Calculated properties

amorphous SiO<sub>2</sub> with 4.1 × 10¹⁴ OH groups/cm², reaction O-H* + O-Pd(acac)* → (O)2Pd* + Hacac (later ligand exchange; following O-H* + Pd(acac)2 → O-Pd(acac)* + Hacac; the grafted Pd is bonded to one O and one OH of the surface), 1.45 nm² cell
functional: HSE06-D3(BJ)//r2SCAN+rVV10
remark: one patch of a glass that a learned potential made
calculated thin-slab band gap including surface states at the transition state: 4.11 eV